Computed values

As₄Ba₂Li₂Zn (Ibam) by r²SCAN+rVV10 => volume 23.5 Å³/atom
RaSnSr (Pnma) by r2SCAN => volume 43.5 Å³/atom
Ba₂Cl₂O₂Pd (I4/mmm) by r2SCAN => density 5.53 g/cm³, cohesive energy 4.62 eV/atom
MoO₆ScSr₂ (P-1) by r²SCAN+U => magnetic moment 0.00 μB/atom